Computed values

Within ωB97X-D3(BJ), gaseous COBr2 (name: carbonyl bromide) is found to have an ω_1 (harmonic, 6 modes in ascending order) of 186 cm-1, an ω_2 (harmonic, 6 modes in ascending order) of 367 cm-1, an ω_3 (harmonic, 6 modes in ascending order) of 455 cm-1, an ω_4 (harmonic, 6 modes in ascending order) of 537 cm-1, an ω_5 (harmonic, 6 modes in ascending order) of 798 cm-1 and an ω_6 (harmonic, 6 modes in ascending order) of 1907 cm-1.